Calculated properties

| Crystal | System | Theory | Remark | E_V(doped) − E_V(undoped) with the host cores aligned [eV] | Spectral weight retained by the valence band edge [%] | Projection of the VBM state onto I [%] | Shift of the conduction band minimum on doping, referenced to the host atomic cores [eV] | Spectral weight P_Km(k) of the conduction band edge state [%] | I contribution to the conduction band minimum [%] |
|---|---|---|---|---|---|---|---|---|---|
| 2H-WS2:I (P63/mmc, [I] = 7.7×10²⁰ cm⁻³, 2.08% of S sites) | bulk layered structure, periodically repeated neutral impurities, r2SCAN+rVV10 lattice of the pure host, spin-orbit coupling not included | r2SCAN on r2SCAN+rVV10 geometries | not checked against measurements; its carriers are neither clearly free nor bound | -0.020 | 99 | 0.2 | -0.102 | 92 | 2.5 |